Compound  Symmetry  Case  Theory  Remark  Lattice thermal conductivity within one 100 nm grain (a) [W/(m K)]  Lattice thermal conductivity within one 100 nm grain (b) [W/(m K)]  Lattice thermal conductivity within one 100 nm grain (c) [W/(m K)]
Mg3SiO4F2  Pnma  at 600 K  r2SCAN  -  3.7  4.0  4.4
SrMg3(P2O7)2  P21/c  at 600 K  r2SCAN  -  1.9  1.6  1.9
Ca7H12Cl2  P-6  at 600 K  r2SCAN  -  2.4  2.4  3.6
calcium aluminum nitride Ca<sub>3</sub>AlN<sub>3</sub>  Cmce  600 K  r2SCAN  -  2.0  2.5  2.2
calcium gallium nitride Ca<sub>3</sub>GaN<sub>3</sub>  Cmcm  600 K  r2SCAN  -  2.3  2.2  2.5
Cu<sub>3</sub>MnSe<sub>2</sub>S<sub>2</sub>  C2  300 K  r2SCAN  metallic, and in good metals electrons carry most of the heat; the lattice part leaves out scattering by electrons, so may be too high  2.4  2.1  2.2
Na<sub>2</sub>MgGeO<sub>4</sub>  Pc  300 K  r2SCAN  -  4.7  3.9  5.4
Ca2Fe2O5  Pnma  at 600 K  r2SCAN+U  -  1.9  2.1  2.0
Al<sub>2</sub>Si<sub>4</sub>O<sub>10</sub>(O<sub>2</sub>)  P-1  300 K  r2SCAN+rVV10  -  18  19  1.8
strontium gallium ruthenium oxide Sr<sub>4</sub>GaRuO<sub>8</sub>  Cmmm  300 K  r2SCAN  -  3.7  3.1  3.6
Ba<sub>2</sub>PN<sub>3</sub>  P-1  600 K  r2SCAN  -  0.82  1.0  1.0
WO(P<sub>2</sub>O<sub>7</sub>)  C2/m  300 K  r2SCAN+rVV10  -  0.92  5.5  4.0